Calculated properties

Task: estimate the Boltzmann transport at a constant relaxation time (r²SCAN's bands fitted to HSE06's, with spin-orbit coupling) result for ZnGeAsP (No. 24) (temperature: 600, bands: hse06, doping: 20).
Answer: thermopower at 600 K for electron doping of 10²⁰ cm⁻³ within the constant scattering time approximation -219 μV/K, inertial (conductivity) effective mass at 600 K with 10²⁰ electrons/cm³ 0.29 m0, Fermi surface complexity factor at 600 K for an electron concentration of 10²⁰ cm⁻³ 8.7, maximum n-type power factor at 600 K (τ = 10 fs) 64.1 μW/(cm K²), n-type PF_max (best axis, 600 K, τ = 10 fs) 67.5 μW/(cm K²) and peak σS² along the most favorable axis relative to σS² along the least favorable axis at equal n-type doping (600 K) 1.1